First-principles data

VBO4 (I4_1/amd, No. 141); an independent-particle absorption spectrum (r²SCAN, shifted to HSE06's gap); electronic contribution to the relative permittivity at the independent-particle level: 8.02; zero-frequency birefringence at the independent-particle level: 0.083; n(0) (IPA): 2.83; double refraction at 589 nm (if that is longer than the direct-gap wavelength): 0.010; real part of the refractive index at 589 nm (provided the direct gap exceeds the photon energy): 3.16; polarization anisotropy of the absorption onset: 0.06 eV
zinc gallium telluride (I-42m, No. 121); r2SCAN; ρ_calc: 5.54 g/cc; energy relative to competing phases: 8 meV per atom; cohesive energy of the solid: 2.78 eV atom⁻¹ [experiment: ZnGa2Te4 (tetragonal): density = 5.57 g/cm³]
NaAlSi3O8 (C2); r2SCAN; electronic part of the relative permittivity (εel): 2.20; min. optical phonon freq.: 51 cm^-1; highest Γ-point phonon frequency including LO–TO splitting: 1180 cm^-1; reciprocal effective permittivity for polarons (1/ε∞ − 1/ε0): 0.276
potassium copper sulfide (KCu2S2) (Pnma, No. 62); r²SCAN+rVV10; Ep,mid/Ep,max of the three principal plasma energies: 0.65
Li2CaF4 (I4/mmm); r2SCAN; r2SCAN harmonic volumetric specific heat at 298 K: 3.28 MJ/(m³·K)
lanthanum yttrium silicide (La3YSi4) (Amm2, No. 38); r2SCAN; formation energy from the elements: -0.80 eV atom⁻¹
Ba3ONBr (P3m1, No. 156); r²SCAN+rVV10; magnetization M: 0.00 Bohr magnetons per atom
SbSeS (R3m); PBEsol; magnetization M: 0.00 Bohr magnetons per atom
LiCuAl intermetallic (P-62m, No. 189); PBEsol; αK_T (PBEsol, 300 K): 4.50 MPa/K
NiSi2P2 (P21/c); r²SCAN+rVV10; V/N: 15.0 A^3/atom
lutetium yttrium telluride (LuYTe3) (R-3, No. 148); r²SCAN+rVV10 with independent particles and r²SCAN+rVV10's gap; electronic contribution to the relative permittivity at the independent-particle level: 8.73; polarization anisotropy of the absorption onset: 0.23 eV
sodium scandium sulfide (NaScS2) (R-3m, No. 166); r2SCAN; minimum frequency of the Γ-point optical and cell-doubling zone-boundary phonons (r2SCAN): 65 cm^-1
barium hafnium tin oxide (Ba2HfSnO6) (Fm-3m, No. 225); r2SCAN; V/N: 14.3 A^3/atom
lithium gadolinium iridium hydride (LiGdIrH6) (F-43m, No. 216); r2SCAN; ρ_calc: 7.08 g/cc; energy relative to competing phases: 41 meV per atom; cohesive energy of the solid: 3.52 eV atom⁻¹; density of states at the Fermi energy: 0.20 per eV per atom
ThRhPd2 intermetallic (P4/mmm, No. 123); PBEsol; resistivity of a square wire of width 8 nm at 300 K: 15.6 μΩ·cm
Tb3Pd4In intermetallic (Im-3m, No. 229); r2SCAN; ρ_calc: 10.34 g/cc; energy relative to competing phases: 127 meV per atom; density of states at the Fermi energy: 0.57 per eV per atom